Simulation summary

[LDA] CsCN (space group Pmmn, orthorhombic) (remark: doubtful): conduction-band effective mass = 0.91 m_e
[r2SCAN] SnZnO2 (space group I41/amd) (remark: doubtful: the gap is so narrow that the bands may be inverted): conduction-band effective mass = 0.17 m_e
[HSE06] antiperovskite Mg3NBi: conduction-band effective mass = 0.21 m_e
[r2SCAN] BeNaAs (space group P-6m2, hexagonal) (remark: doubtful): conduction-band effective mass = 0.39 m_e
[PBEsol] Rb2CdZn2O4 (space group C2/m): conduction-band effective mass = 0.31 m_e
[PBEsol] GaZnCsF6 (space group P312, trigonal): conduction-band effective mass = 0.56 m_e
[r2SCAN] Cs4H3Br (space group Pmmm, orthorhombic) (remark: doubtful): conduction-band effective mass = 0.64 m_e
[SCAN+rVV10] Ga4GeO4 (space group I-4): conduction-band effective mass = 0.15 m_e
[LDA] Bi2AsP5S12 (space group Pm): conduction-band effective mass = 0.39 m_e
[LDA] BaSiF6 (space group Fm-3m): conduction-band effective mass = 0.61 m_e
[LDA] Mg4SSeTe2 (space group Amm2, orthorhombic): conduction-band effective mass = 0.23 m_e
[PBEsol] AlIn2As2P (space group Cm, monoclinic): conduction-band effective mass = 0.05 m_e
[r2SCAN+D3(BJ)-ATM] Ca2S3O3 (space group C2, monoclinic): conduction-band effective mass = 0.67 m_e
[PBEsol] Li2Be2PBi (space group P4mm, tetragonal) (remark: doubtful: the gap is so narrow that the bands may be inverted): conduction-band effective mass = 0.30 m_e
[vdW-DF3-opt2] GaCsTe2 (space group P-1, triclinic): conduction-band effective mass = 0.50 m_e
[r2SCAN] AlIn2PSb2 (space group I-4m2, tetragonal): conduction-band effective mass = 0.06 m_e